First-principles data

## ZrTi5C6 in P-3m1, neutral Ti vacancy (site 2 of 3), 48-atom cell, from the pure elements
PET-OMAD-S (machine-learned potential) results
remark: doubtful: the cell's symmetry or starting geometry may have kept it from a lower structure
defect formation energy: 9.19 eV

## K2Ag2ZrS4 in C222, No. 21
r2SCAN50 results
calculated band gap: 5.43 eV

## Mg2Y3Au2AgIn in Amm2, No. 38
r²SCAN results
density of states within about 0.2 eV of the Fermi level: 0.658 states/eV per atom

## indium sulphide (In2S3) in P1, No. 1, Te dopant on a S site (site 2 of 3), 1 in 21
r2SCAN+D3(BJ) results
remark: doubtful: this method may have relaxed the cell to another structure than the given one
substitution energy: 1.13 eV

## Y2PdGa in P4/mmm, No. 123, (110) facet, 9.9 Å film
GGA-PBEsol results
surface energy: 1.19 J/m2

## TiAl3-type Pd3In in I4/mmm, No. 139
r2SCAN+D3(BJ) results
remark: doubtful: the average over energy may be far from the value at the Fermi level itself, and can even change the other way
density of states within about 0.4 eV of the Fermi level: 0.465 states/eV per atom

## NaMg2AlS4 in I-42m, No. 121, (100) facet, 15.0 Å film
r2SCAN+rVV10 results
surface energy: 0.91 J/m2

## Ag2S in P212121, (100) surface, 8.8 Å film
HSE results
electron affinity: 3.79 eV
experiment: Ag2S (P21/c): electron affinity = 3.66 eV